r2SCAN+D3(BJ)-ATM gives the (001) surface of Ag8Cu (P-1) (12.2 Å film) a work function of 4.11 eV.
HSE06 gives a (110) slab of W2IrPt (P4/mmm, no. 123) (3.9 Å film) a work function of 4.68 eV.
PBEsol gives a (100) slab of AuSnAs (C2, no. 5) (16.7 Å film) a work function of 4.88 eV.
HSE06 gives a (100) slab of V6Mo (C2/m, no. 12) (4.4 Å film) a work function of 3.76 eV.
HSE06 gives a (001) slab of RhPt3In (Cmcm, no. 63) (5.9 Å film) a work function of 5.09 eV.
r2SCAN gives a (110) slab of MnAlSi (I4mm, no. 107) (8.5 Å film) a work function of 4.23 eV.
PBEsol predicts that a (101) slab of Nb2Co2In (P4/mbm, no. 127) (5.6 Å film) has a work function of 4.02 eV.
PBEsol gives a (100) slab of Au2Ag (Cmcm, no. 63) (6.1 Å film) a work function of 4.92 eV.